Simulation summary

| compound | space group | functional | refractive index at 589 nm (at 30° from a) | refractive index at 589 nm (along b) | refractive index at 589 nm (at 36° from c) |
|---|---|---|---|---|---|
| monoclinic CrCs2Se2S | C2/c, No. 15 | r²SCAN+rVV10 shifted to the HSE06 gap | 2.53 | 2.67 | 2.94 |